Computed values

## monoclinic CuCoLaCa [C2, No. 5]
r2SCAN+rVV10 results
V/N: 22.2 Å^3/atom

## tetragonal Au₆PdHg [I4/mmm, No. 139]
DFT (PBEsol) results
remark: doubtful
electronic DOS in a window of about ±0.2 eV centered on the Fermi energy: 0.316 states/eV per atom

## BaSr2Sc4O9 [R-3m]
DFT (PBEsol) results
θD from the mean sound velocity: 480.6 K

## monoclinic HgCd₂MgTe₄ [Pm, No. 6], pressurized to 2 GPa
PBE0 results
remark: without LO-TO splitting
ω_max(Γ): 267 cm^-1

## GdScO3 [Pnma], -3% uniaxial strain along [001], other dimensions held
r2SCAN meta-GGA results
min. optical phonon freq. at Γ (imag. as negative): 88.29 cm^-1

## orthorhombic InScY₂N₄ [Cmmm, No. 65]
WC results
calculated energy band gap: 0.79 eV

## rhombohedral NiAlF₆ [R3̄, No. 148]
DFT (PBEsol) results
remark: doubtful: two programs disagree under PBEsol
net spin moment: 0.38 μ_B/atom

## trigonal Zn₂CaSrSi₂ [P3̄m1, No. 164]
DFT (PBEsol) results
ΔHf: -0.47 eV atom⁻¹

## Cu2HfSTe2 [C2/m]
DFT (PBEsol) results
min. optical phonon freq. at Γ (imag. as negative): 36.55 cm^-1
isotropic average of the lattice thermal conductivity tensor at 300 K: 3.185 W/(m·K)
isotopically pure lattice thermal conductivity κ_pure at 300 K, averaged over x, y and z: 3.206 W/(m·K)

## trigonal HgAcO₆I [P312, No. 149]
SCAN+rVV10 results
reciprocal of the direction-averaged inverse hole effective mass: 4.374 m_0

## L12 Rh₃Ta, [110] axis strained by -3.6%, remaining dimensions unchanged
HSE06 hybrid DFT results
remark: without LO-TO splitting
ω_max(Γ): 288 cm^-1

## monoclinic CaBaO₄ [C2/m, No. 12]
DFT (PBEsol) results
V/N: 14.5 Å^3/atom

## trigonal lithium silicofluoride [P3̄1m, No. 162]
HSE06+BSE results
ground-state direct-exciton binding energy: 2.372 eV
energy of the lowest optically active exciton: 9.337 eV
BSE refractive index at 589 nm: 1.452

## ZnSc2In [Cmcm]
r2SCAN meta-GGA results
remark: doubtful: the cells may differ in a second way, such as a distortion that only some of them made, so their differences needn't come from the stated change
intrinsic resistivity at 300 K: 27.5 μΩ-cm

## tetragonal GaHg₂AgTe₄ [I4̄2m, No. 121], (001) biaxial strain, ε = -2.4%
r2SCAN meta-GGA results
lattice strain Δd/d0 of the (001) planes: 3.207 %

## CaGaN [P4/nmm]
optB88-vdW results
ΔHf: -1.07 eV atom⁻¹